Computed values

## CsK2ScP2O8 (space group P-3m1)
HSE06 results
calculated max. energy gap near EF: 6.147 eV
calculated highest occupied to lowest unoccupied eigenvalue gap: 6.147 eV

## thallium gallium oxide TlGaO2 (space group C2/m)
HSE06 results
calculated max. energy gap near EF: 3.099 eV
calculated highest occupied to lowest unoccupied eigenvalue gap: 3.099 eV